{"formula": "Ti3N4 (titanium(IV) nitride)", "sg": "R-3m, No. 166", "xc": "PBEsol", "shear modulus (Hill average) [GPa]": 70.93, "Young's modulus (Hill average) [GPa]": 193.3, "elastic constant C11 [GPa]": 401.6, "elastic constant C12 [GPa]": 210.4, "elastic constant C13 [GPa]": 151.4, "elastic constant C33 [GPa]": 315.6}
{"formula": "Mo2Cu3Ni", "sg": "P-6m2, No. 187", "xc": "PET-OMat-S (machine-learned potential)", "volume [Å³ per atom]": 13.2}
{"formula": "Sr2IrPtC2", "sg": "Pmmm", "xc": "r2SCAN+SOC", "volume [Å³ per atom]": 19.9}
{"formula": "MnRuBi4", "sg": "P2/m", "xc": "r2SCAN", "remark": "not the ground state; doubtful", "formation energy [eV per atom]": 0.10}